Calculated properties

the free ion's multiplets predicts that SrYb3O4 (Pm-3m) has a free-ion μ_eff of the f ion at 300 K of 0.00 Bohr magnetons. the free ion's multiplets gives EuGaAlS4 (Ama2) a free-ion μ_eff of the f ion at 300 K of 7.9 Bohr magnetons. the free ion's multiplets predicts that GdRh2GeSi (I4mm) has a free-ion μ_eff of the f ion at 300 K of 7.9 Bohr magnetons. the free ion's multiplets predicts that SmTlPb2 (P4/mmm) has a free-ion μ_eff of the f ion at 300 K of 1.6 Bohr magnetons. the free ion's multiplets predicts that SmAu2Ge2 (P4/nmm) has a free-ion μ_eff of the f ion at 300 K of 1.6 Bohr magnetons. the free ion's multiplets predicts that Ce3Mn2N6 (I4/mmm) has a free-ion μ_eff of the f ion at 300 K of 2.6 Bohr magnetons. the free ion's multiplets predicts that Li2EuAlO4 (I-42m) has a free-ion μ_eff of the f ion at 300 K of 3.1 Bohr magnetons. the free ion's multiplets gives UFe2SiC (Cmcm) a free-ion μ_eff of the f ion at 300 K of 3.7 Bohr magnetons.